Calculated properties

Crystal, Symmetry, Theory, Heat of formation [eV per atom]
Sc2AlN3, P-3m1, PBE, -1.62